PdPtSi<sub>2</sub> (space group P2<sub>1</sub>/m), -1% biaxial strain in the (010) plane by PBEsol (remark: without LO-TO splitting) -> ω<sub>max</sub>(Γ) 396 1/cm
SnSi<sub>2</sub> (space group I-4m2) by PBE0@PBE -> theoretical minimum direct band gap 1.385 eV